Computed values

Compound  System  Method  Remark  ⁶⁷Zn quadrupole coupling C_Q (eQV_zz/h) [MHz]
low-density amorphous structure of InGaZnO4 at 5.53 grams per cubic centimetre  Zn atom (bonded to 4 O and 1 H; to 4 O without the defect; 2.18 Å from the defect) at interstitial H (charge -1; as H on metal; nearest metals In at 1.9 Å, In at 2.0 Å, Zn at 2.2 Å, Ga at 3.2 Å and Zn at 3.3 Å)  LAK on r²SCAN geometries  such values missed their lab check; a learned potential made the glass; usually not the lowest form at this charge  -17.1